DFT results

cubic TiAgCuSn (F4̄3m) by hybrid DFT (HSE06) (remark: doubtful: it includes the strain energy of another functional's geometry) => enthalpy of formation 0.08 eV per atom
orthorhombic CuAlSSe (I2₁2₁2₁) by DFT (r2SCAN) => enthalpy of formation -0.86 eV per atom